Task: estimate the DFT-r2SCAN result for a (0 1 0) slab of TiCa2O4 [Pnma].
Answer: valence band maximum below the vacuum level 4.7 eV

Q: What does r2SCAN+rVV10 give for a (0 0 1) slab of bismoclite (BiOCl)?
A: The valence band maximum below the vacuum level is 7.8 eV.

Q: What does DFT-r2SCAN give for a (1 3 -3) slab of β-TiLi2O3?
A: The valence band maximum below the vacuum level is 6.2 eV.

Q: What does DFT-r2SCAN give for a (1 1 1) slab of cubic SrF2 [Fm-3m]?
A: The valence band maximum below the vacuum level is 8.1 eV.
When SrF2 (Fm-3m) is measured, the ionisation energy is 10.96 eV (printed as work function, Fermi energy plus half the gap).